| compound | functional | remark | log10 of the binding constant at 25 °C |
|---|---|---|---|
| Cl⁻ binding to [Ga(H$_2$O)$_6$]³⁺ in water to give [GaCl(H$_2$O)$_5$]²⁺ and H$_2$O | PBE0-D3(BJ)/SMD//B3LYP-D4 with no outer waters | the same calculation in ωB97M-V/SMD missed its lab check; the method's mean absolute error on like measurements is 8.8 log units | 12.4 |